Simulation summary

PtSi2 in Fm-3m by r2SCAN → 300 K resistivity of 8-nm-wide square nanowires calculated with the r²SCAN functional 38.5 μΩ cm
V₂Ti₂TlKO₁₀ in #33 by r²SCAN+U → bulk elastic modulus 58 GPa
MoN2 in P-6m2 by HSE06 → volume 9.2 Å³/atom
WTa in #129 by r2SCAN → formation energy -0.08 eV atom⁻¹